DFT results

Q: What does HSE06 give for S_{Cl} (site 2 of 3) in triclinic lanthanum indium chloride (La4InCl5) [#2] (1 of 20 replaced)?
A: The substitutional energy is -0.94 eV.

Q: What does PET-OMat-S (machine-learned potential) give for Cl_{Se} (site 1 of 3) in monoclinic BBaSe4Y [#11] (1 of 16 replaced)?
A: The substitutional energy is -0.60 eV.

Task: estimate the r²SCAN+rVV10 result for Sr_{Ca} in tetragonal calcium palladium fluoride (CaPdF4) [#140] (1 of 4 replaced).
Answer: substitutional energy -0.02 eV

Task: estimate the r²SCAN result for Zr_{Ti} in tetragonal Ti-Mn-Cu-In compound TiMnCu4In2 [#123] (1 of 4 replaced).
Answer: substitutional energy -0.28 eV